Calculated properties

PBEsol ΔSCF on r²SCAN+rVV10 geometries predicts that an N atom (in C10H24MoN3; bonded to 2 C and Mo) of the adsorbed product of the step O-H* + Mo(NtBu)2(NMe2)2 → O-Mo(NtBu)2(NMe2)* + HNMe2 on SiO$_2$(101) (α-cristobalite, single SiOH: 4.9 nm⁻²) (at a coverage of 0.61/nm²) (remark: not checked against measurements; the product may have lower forms) has a core-level N 1s binding-energy shift (relative to N bonded to 2 C and Mo in gaseous Mo(NtBu)2(NMe2)2) of 0.86 eV.